Computed values

gas-phase reaction Ru(dmpd)2 + C6H5OH → Ru(OC6H5)(dmpd) + Hdmpd, second reactant: a molecular model of a phenolic hydroxyl; surface modeled: an oxidised carbon mask, or a resist; Hdmpd: 2,4-dimethyl-1,3-pentadiene, dmpd: 2,4-dimethylpentadienyl by ωB97M-V//ωB97X-D3(BJ) (remark: not checked against measurements) -> enthalpy change of the reaction at 298 K 129.4 kJ mol⁻¹, ΔG_r at 1 bar and 100 °C 105.8 kJ mol⁻¹, ΔG_r at 1 bar and 200 °C 101.0 kJ mol⁻¹, ΔG_r at 1 bar and 300 °C 96.5 kJ mol⁻¹, ΔG_r at 1 bar and 400 °C 92.3 kJ mol⁻¹